Sr3CrN3 in P63/m (+2% uniaxial strain along [1-100]) was studied in PET-OMat-S (machine-learned potential), where its volume equals 21 Å³/atom.
BiVS4 in P-6m2 (-2.4% uniaxial strain along [1-100]) was studied in PBE+D3(BJ), where its volume equals 20 Å³/atom.